Computed values

amorphous-phase Ga2O3, O atom (bonded to 4 Ga; to 3 Ga without the defect; 3.78 Å from the defect) at interstitial H (charge -1; as a hydroxyl; nearest metals Ga at 2.2 Å, Ga at 2.7 Å, Ga at 3.0 Å, Ga at 3.2 Å and Ga at 3.3 Å)
functional: LAK on r2SCAN geometries
remark: such values missed their lab check; a learned potential made the glass; metals trap two of the electrons, and in HSE06 such forms are almost never as stable as charge +1; includes a lasting rearrangement of the glass
C_Q(¹⁷O): 3.81 MHz